Computed values

transition-state theory on rev-vdW-DF2//r²SCAN+rVV10 predicts that the reaction Ru(EtCp)* + H2 → RuH* + EtCpH on hydroxylated monoclinic ZrO2(-111), with 4.5 bridging OH per nm², carrying the product of O-H* + Ru(EtCp)2 → O-Ru(EtCp)* + EtCpH (1.33 nm² cell, gas at 10 Pa) (remark: not checked against measurements; a lower path may exist; the precursor's own reaction is doubtful; the product can fall back, so it assumes a further step that takes 1 s) has a log10 of the net rate per site in s⁻¹, ignoring competing reactions (150 °C) of -11.3, a log10 of the net rate per site in s⁻¹, ignoring competing reactions (250 °C) of -10.6, a log10 of the net rate per site in s⁻¹, ignoring competing reactions (350 °C) of -10.6 and a log10 of the net rate per site in s⁻¹, ignoring competing reactions (450 °C) of -9.8. transition-state theory on ωB97M-V//r²SCAN+rVV10 gives the reaction Ru(chd)(CO)3 → RuC9H8O3(NH2)* (in which the surface's Si-N bond parts, with what it took from the surface in brackets; Ru(chd)(CO)3 = tricarbonyl(1,3-cyclohexadiene)ruthenium) at a full inhibitor layer of acetylacetone (enol) (bound by Hacac + NH2* → C5H7O2* + NH3; 3.4 per nm²), less one molecule per cell, on amorphous Si3N4 with 4.3 NH2 and 4.3 NH per nm² (1.16 nm² cell, gas at 10 Pa) (remark: not checked against measurements; a lower path may exist; its edge-sharing tetrahedra may be unusually reactive; one patch of a glass that a learned potential made; the product can fall back, so it assumes a further step that takes 1 s; the slab has a lower form; with estimated vibrations) a log10 of the net rate per site in s⁻¹, ignoring competing reactions (150 °C) of -20.3, a log10 of the net rate per site in s⁻¹, ignoring competing reactions (250 °C) of -19.5 and a log10 of the net rate per site in s⁻¹, ignoring competing reactions (350 °C) of -18.9. transition-state theory on rev-vdW-DF2//r²SCAN+rVV10 predicts that the reaction Ru(tmm)(CO)3 → Ru(tmm)(CO)2* + CO* (Ru(tmm)(CO)3 = tricarbonyl(trimethylenemethane)ruthenium) at a full inhibitor layer of butylamine (bound by BuNH2 → C4H10N* + ½ H2; 5.6 per nm²) on pristine (100) surface of TiN (1.78 nm² supercell, gas pressure 10 Pa) (remark: not checked against measurements; from a constrained structure, not a true saddle; its electronic state is in doubt; the final products' energy is unknown; with estimated vibrations) has a log10 of the net rate per site in s⁻¹, ignoring competing reactions (150 °C) of -50.4, a log10 of the net rate per site in s⁻¹, ignoring competing reactions (250 °C) of -41.2 and a log10 of the net rate per site in s⁻¹, ignoring competing reactions (350 °C) of -35.0. transition-state theory on ωB97M-V//r²SCAN+rVV10 gives the reaction O-H* + MoCp2H2 → O-MoH2(C5H5)* + CpH (MoCp2H2 = bis(cyclopentadienyl)dihydridomolybdenum) at a full inhibitor layer of bis(dimethylamino)dimethylsilane (bound by SiMe2(NMe2)2 + H* → SiC4H12N* + C2H7N; 1.8 per nm²) on amorphous Al2O3 with 7.2 OH per nm² (1.11 nm² cell, gas at 10 Pa) (remark: not checked against measurements; one patch of a glass that a learned potential made; the slab has a lower form; with estimated vibrations) a log10 of the net rate per site in s⁻¹, ignoring competing reactions (150 °C) of -25.5, a log10 of the net rate per site in s⁻¹, ignoring competing reactions (250 °C) of -20.8 and a log10 of the net rate per site in s⁻¹, ignoring competing reactions (350 °C) of -17.6. transition-state theory on rev-vdW-DF2//r²SCAN+rVV10 predicts that the reaction AlMe3 → AlMe2* + Me* (AlMe3 = trimethylaluminium) on bare Co(0001) (0.84 nm² cell, gas at 10 Pa) (remark: this method missed its lab check on sticking probabilities; a lower, reacted state exists; no saddle was found; the adsorbed molecule has a nearly broken bond; the product can fall back, so it assumes a further step that takes 1 s) has a log10 of the net rate per site in s⁻¹, ignoring competing reactions (150 °C) of 4.5, a log10 of the net rate per site in s⁻¹, ignoring competing reactions (250 °C) of 2.2, a log10 of the net rate per site in s⁻¹, ignoring competing reactions (350 °C) of -0.3 and a log10 of the net rate per site in s⁻¹, ignoring competing reactions (450 °C) of -2.1. transition-state theory on r²SCAN+rVV10 predicts that the reaction TaCl5 → TaCl4* + Cl* at a full inhibitor layer of aniline (bound by aniline → C6H6N* + ½ H2; 1.9 per nm²), less one molecule per cell, on bare Ru(0001) (1.57 nm² cell, gas at 10 Pa) (remark: not checked against measurements; the product can fall back, so it assumes a further step that takes 1 s; with estimated vibrations) has a log10 of the net rate per site in s⁻¹, ignoring competing reactions (250 °C) of 4.1, a log10 of the net rate per site in s⁻¹, ignoring competing reactions (400 °C) of 3.8 and a log10 of the net rate per site in s⁻¹, ignoring competing reactions (550 °C) of 3.4. transition-state theory on r²SCAN+rVV10 predicts that the reaction SiH3(NiPr2) → SiH2(NiPr2)* + H* (SiH3(NiPr2) = (diisopropylamino)silane) on clean (110) surface of tungsten (1.13 nm² supercell, gas pressure 10 Pa) (remark: this method missed its lab check on sticking probabilities; an upper limit; no saddle was found; other bonds change too) has a log10 of the net rate per site in s⁻¹, ignoring competing reactions (150 °C) of 4.3, a log10 of the net rate per site in s⁻¹, ignoring competing reactions (250 °C) of 4.3, a log10 of the net rate per site in s⁻¹, ignoring competing reactions (350 °C) of 4.3 and a log10 of the net rate per site in s⁻¹, ignoring competing reactions (450 °C) of 4.2. transition-state theory on ωB97M-V//r²SCAN+rVV10 predicts that the reaction O-H* + Ru(tmm)(CO)3 → O-Ru(CO)3(tmm·H)* (Ru(tmm)(CO)3 = tricarbonyl(trimethylenemethane)ruthenium) at a full inhibitor layer of butyltrihydroxysilane (bound by Si(nBu)(OH)3 + H* → SiC4H11O2* + H2O; 2.8 per nm²) on amorphous SiO2 surface bearing 4.1 OH groups per nm² (1.45 nm² supercell, gas pressure 10 Pa) (remark: not checked against measurements; from a constrained structure, not a true saddle; one patch of a glass that a learned potential made; the product can fall back, so it assumes a further step that takes 1 s; the slab has a lower form; the true top may be higher; with estimated vibrations) has a log10 of the net rate per site in s⁻¹, ignoring competing reactions (150 °C) of -10.0, a log10 of the net rate per site in s⁻¹, ignoring competing reactions (250 °C) of -10.8 and a log10 of the net rate per site in s⁻¹, ignoring competing reactions (350 °C) of -11.4. transition-state theory on HSE06-D3(BJ)//r²SCAN+rVV10 predicts that the reaction O-H* + Hf(NO3)4 → O-Hf(NO3)3* + HNO3 on OH-covered Cu2O(100) (5.6 bridging OH per nm²), a model for native Cu oxide (1.43 nm² supercell, gas pressure 10 Pa) (remark: r2SCAN+rVV10 missed its lab check on sticking probabilities) has a log10 of the net rate per site in s⁻¹, ignoring competing reactions (150 °C) of 4.1, a log10 of the net rate per site in s⁻¹, ignoring competing reactions (250 °C) of 4.0, a log10 of the net rate per site in s⁻¹, ignoring competing reactions (350 °C) of 4.0 and a log10 of the net rate per site in s⁻¹, ignoring competing reactions (450 °C) of 4.0. transition-state theory on rev-vdW-DF2//r²SCAN+rVV10 gives the reaction [C4H9S]* + Hf(OtBu)4 → OtBu* + [C4H9S]Hf(OtBu)3* (Hf(OtBu)4 = tetrakis(tert-butoxo)hafnium) at a full inhibitor layer of butanethiol (bound by BuSH → C4H9S* + ½ H2; 6.1 per nm²) on bare Cu(111) (1.48 nm² cell, gas at 10 Pa) (remark: not checked against measurements; a higher saddle may lie on the way; a product has no bond to the surface, and might desorb; a surface atom is drawn up, over an unknown barrier; an inhibitor lifts off the surface, over an unknown barrier; an unconfirmed saddle; the product can fall back, so it assumes a further step that takes 1 s; with estimated vibrations) a log10 of the net rate per site in s⁻¹, ignoring competing reactions (150 °C) of -40.0, a log10 of the net rate per site in s⁻¹, ignoring competing reactions (250 °C) of -35.4 and a log10 of the net rate per site in s⁻¹, ignoring competing reactions (350 °C) of -32.3. transition-state theory on rev-vdW-DF2//r²SCAN+rVV10 predicts that the reaction C6H11O* + H2O → C6H12O + OH* at a full inhibitor layer of 3-hexyne (bound by hexyne + H* → C6H11*; 2.5 per nm²) on amorphous HfO2 surface bearing 6.7 OH groups per nm² (1.19 nm² supercell, gas pressure 10 Pa) (remark: r2SCAN+rVV10 missed its lab check on layers' densities and losses; one patch of a glass that a learned potential made) has a log10 of the net rate per site in s⁻¹, ignoring competing reactions (150 °C) of 1.4, a log10 of the net rate per site in s⁻¹, ignoring competing reactions (250 °C) of 1.6, a log10 of the net rate per site in s⁻¹, ignoring competing reactions (350 °C) of 1.5 and a log10 of the net rate per site in s⁻¹, ignoring competing reactions (450 °C) of 1.4. transition-state theory on rev-vdW-DF2//r²SCAN+rVV10 gives the reaction Zr(NMe2)4 → Zr(NMe2)3* + NMe2* (Zr(NMe2)4 = tetrakis(dimethylamido)zirconium) on clean (110) surface of molybdenum (1.12 nm² supercell, gas pressure 10 Pa) (remark: this method missed its lab check on sticking probabilities; a higher saddle may lie on the way; crowded by its periodic images; the product can fall back, so it assumes a further step that takes 1 s) a log10 of the net rate per site in s⁻¹, ignoring competing reactions (150 °C) of 2.7, a log10 of the net rate per site in s⁻¹, ignoring competing reactions (250 °C) of 2.3, a log10 of the net rate per site in s⁻¹, ignoring competing reactions (350 °C) of 2.1 and a log10 of the net rate per site in s⁻¹, ignoring competing reactions (450 °C) of 2.0. transition-state theory on ωB97M-V//r²SCAN+rVV10 predicts that the reaction [C4H9O3P]H* + MoO2Cl2 → [C4H9O3P]MoO2Cl* + HCl at a full inhibitor layer of butylphosphonic acid (bound by BuPO3H2 + OH* → PC4H10O3* + H2O; 4.7 per nm²) on amorphous Ta2O5 surface bearing 4.7 OH groups per nm² (1.27 nm² supercell, gas pressure 10 Pa) (remark: not checked against measurements; one patch of a glass that a learned potential made; the slab has a lower form; with estimated vibrations) has a log10 of the net rate per site in s⁻¹, ignoring competing reactions (250 °C) of -3.0, a log10 of the net rate per site in s⁻¹, ignoring competing reactions (400 °C) of -2.4 and a log10 of the net rate per site in s⁻¹, ignoring competing reactions (550 °C) of -1.9. transition-state theory on ωB97M-V//r²SCAN+rVV10 predicts that the reaction AcOH → OAc* + H* (by O-H scission; AcOH = acetic acid) on amorphous MoO3 with 4.1 OH/nm² (model of the native oxide on Mo) (1.46 nm² supercell, gas pressure 10 Pa) (remark: r2SCAN+rVV10 missed its lab check on sticking probabilities; a lower path may exist; one patch of a glass that a learned potential made; the product can fall back, so it assumes a further step that takes 1 s; with estimated vibrations) has a log10 of the net rate per site in s⁻¹, ignoring competing reactions (150 °C) of -8.0, a log10 of the net rate per site in s⁻¹, ignoring competing reactions (250 °C) of -9.2, a log10 of the net rate per site in s⁻¹, ignoring competing reactions (350 °C) of -10.0 and a log10 of the net rate per site in s⁻¹, ignoring competing reactions (450 °C) of -10.6. transition-state theory on optB88-vdW//r²SCAN+rVV10 predicts that the reaction Si-H* + Si(nPr)(OMe)3 → Si-OMe* + SiH(nPr)(OMe)2 (Si(nPr)(OMe)3 = trimethoxy(propyl)silane) on Si(100)-(2×1), with one H on each dimer atom (1.18 nm² cell, gas at 10 Pa) (remark: r2SCAN+rVV10 missed its lab check on sticking probabilities) has a log10 of the net rate per site in s⁻¹, ignoring competing reactions (150 °C) of -12.5, a log10 of the net rate per site in s⁻¹, ignoring competing reactions (250 °C) of -10.9, a log10 of the net rate per site in s⁻¹, ignoring competing reactions (350 °C) of -9.9 and a log10 of the net rate per site in s⁻¹, ignoring competing reactions (450 °C) of -9.1.